Computed values

HSE06 predicts that RbCO [Fmmm] has a density of 3.308 g/cm³, a mean distance to the nearest neighbour of 1.777 Å and a mean distance from Rb to its 9 nearest neighbours of 3.041 Å.

r²SCAN+D3(BJ) predicts that Li2IrBr2Cl4 [P-1] has a density of 4.368 g/cm³, a mean distance to the nearest neighbour of 2.393 Å, a lattice constant a of 6.196 Å, a lattice constant b of 6.283 Å, a lattice constant c of 6.676 Å and a mean distance from Cl to its 3 nearest neighbours of 2.436 Å.

r2SCAN predicts that BaSrAu2AsP [C222_1] has a density of 7.860 g/cm³, a mean distance to the nearest neighbour of 2.758 Å, a lattice constant a of 6.294 Å, a lattice constant b of 15.45 Å, a lattice constant c of 6.297 Å and a mean distance from P to its 3 nearest neighbours of 2.464 Å.

r2SCAN gives Nb5Ru3 intermetallic [Cmmm] a density of 9.838 g/cm³, a mean distance to the nearest neighbour of 2.746 Å, a lattice constant a of 6.376 Å, a lattice constant b of 9.011 Å, a lattice constant c of 4.511 Å and a mean distance from Nb to its 8 nearest neighbours of 2.761 Å.